Computed values

compound & space group & experiment & functional & remark & result \\
\hline
Ag3AuS2 & R32 & - & DFT-HSE06 & - & theoretical band gap 2.09 eV \\
Rb2ZrAt6 & Fm-3m & - & r2SCAN+rVV10 shifted to the HSE06 gap & - & static index of refraction (electronic only) 2.32; high-frequency dielectric constant 5.39; n at 589 nm 2.79; E_onset (direct absorption, α = 1/μm) 2.21 eV; theoretical excess of the optical onset over the energy gap 0.12 eV; E_onset (direct absorption, α = 10/μm) 2.47 eV \\
Ba2Pd5In4 & Fmmm & - & DFT-r2SCAN & metallic, and in good metals electrons carry most of the heat & B/G 2.88; compressional wave velocity 3.59 km/s; transverse sound velocity 1.75 km/s; average acoustic velocity 1.97 km/s; characteristic Debye temperature Θ 203 K; κ_min 0.48 W/(m K) \\
NpH3CPO5 & P-1 & - & r2SCAN+rVV10 & - & rigidity modulus 16.2 GPa; modulus of elasticity 40.6 GPa; Poisson ratio 0.25; calculated density 4.21 g/cm3; B 7.7 GPa; universal elastic anisotropy index 17 \\
LaCu2Al9 & I4_1/amd & - & DFT-r2SCAN & - & plasma frequency 4.15 eV; rms band velocity at the Fermi level 4.95 ×10⁵ m/s; interconnect figure of merit ρλ 15.5 ×10⁻¹⁶ Ω m²; min. plasma freq. 3.53 eV; largest principal plasma frequency 5.17 eV; product of resistivity and electron mean free path along the most favourable axis 10.5 ×10⁻¹⁶ Ω m² \\
Fr2UO2S2 & C2/m & - & r2SCAN+rVV10 & - & absolute value of the nuclear quadrupole coupling constant of oxygen 0.584 MHz; highest ν_NQR(O) 0.158 MHz; electric field gradient V_zz at S -4.86 ×10²¹ V/m²; asymmetry parameter η of the S EFG tensor 0.05; absolute value of the nuclear quadrupole coupling constant of sulfur 8.16 MHz; highest ν_NQR(S) 4.08 MHz \\
Sr2Pd4Bi3Sb & P-4m2 & - & r2SCAN+rVV10 & - & hyperbolic spectral bandwidth Δ(ħω) 0.00 eV; mean imaginary part of the interband dielectric function from 800 to 2500 nm 38 \\
ZnMnSnO4 & P4122 & - & r2SCAN+U & - & largest sphere-integrated spin magnetisation 4.08 Bohr magnetons; average spin splitting in the highest 1 eV of occupied states 0.022 eV; average spin splitting within 1 eV above the conduction band minimum 0.002 eV; E(best non-AM order) − E(best AM order) 2.4 meV per magnetic atom \\
Sc3Ru2Rh & P4/mmm & - & DFT-r2SCAN & - & average Bader volume per Sc atom 10.0 Å3; average Bader volume per Ru atom 22.6 Å3; average Bader volume per Rh atom 22.7 Å3 \\
Te2I2Br2 & P1 & - & r2SCAN+rVV10 & - & E_form -0.16 eV per atom \\
Y3Zn4In2 & C2/m & - & DFT-r2SCAN & - & occupation n_4d per Y atom 2.4; mean energy of the filled yttrium 4d states measured from the Fermi level -1.95 eV; occupation n_3d per Zn atom 9.9; mean energy of the filled zinc 3d states measured from the Fermi level -7.36 eV; occupation n_5s per In atom 1.3; mean energy of the filled indium 5s states measured from the Fermi level -6.04 eV \\
HfTiO4 & I-4m2 & HfTiO4 (Pbcn): density 7.21 g/cm³ & DFT-r2SCAN & - & calculated density 6.33 g/cm3 \\
Na2SrPuBr8 & P2/m & - & r2SCAN+rVV10 & - & electron density-of-states effective mass 8.8 m0; effective density of states in the conduction band at room temperature 6.6e+20 cm⁻³; gap to the next-higher conduction band in the same spin channel 0.19 eV; effective mass of holes 6.1 m0; m*_DOS,h 7.3 m0; valence-band effective DOS at room temperature 5e+20 cm⁻³ \\
Tm(HCO2)3 & R3m & - & DFT-r2SCAN & - & E_form -1.55 eV per atom \\
Hf2PtN & Cmcm & - & DFT-r2SCAN & - & mean atomic volume 15.0 Å3/atom \\
ScRuAl2 & P21/m & - & DFT-r2SCAN & - & absolute value of the nuclear quadrupole coupling constant of ruthenium 64.3 MHz; highest ν_NQR(Ru) 18.8 MHz; electric field gradient V_zz at Al -1.74 ×10²¹ V/m²; asymmetry parameter η of the Al EFG tensor 0.92; absolute value of the nuclear quadrupole coupling constant of aluminum 6.16 MHz; highest ν_NQR(Al) 1.65 MHz \\
YCoB2 & Pnma & - & DFT-r2SCAN & - & distance between nearest boron atoms 1.69 Å; closest Co–B contact distance 2.14 Å; closest Y–B contact distance 2.60 Å \\
La4BiSe3 & Pmmm & - & r2SCAN+rVV10 & - & reflectivity at 450 nm 25 %; reflectivity at 550 nm 24 %; reflectivity at 633 nm 20 %; reflectivity at 650 nm 19 % \\
MnHfF6 & C2/m & - & DFT-HSE06 & - & theoretical band gap 5.87 eV \\
Bi2NiRhO6 & P2_1/c & - & r2SCAN+U & - & net magnetization 0.10 μB/atom \\
Sr6GaN2 & C2/m & - & r2SCAN+rVV10 & - & net magnetization 0.09 μB/atom \\
Fe6CoGe & R-3m & - & DFT-r2SCAN & - & ε_1 at 633 nm -3.1; ε_2 at 633 nm 19 \\
GdRh3B2 & P6/mmm & - & DFT-r2SCAN & metallic, and in good metals electrons carry most of the heat & PBEsol Wiedemann-Franz electronic thermal conductivity κ_el at room temperature 22 W/(m K); B/G 3.17; compressional wave velocity 5.49 km/s; transverse sound velocity 2.59 km/s; average acoustic velocity 2.91 km/s; characteristic Debye temperature Θ 367 K; κ_min 1.1 W/(m K) \\
SrCaAsI & R3m & - & r2SCAN+rVV10 & - & mean atomic volume 32.9 Å3/atom \\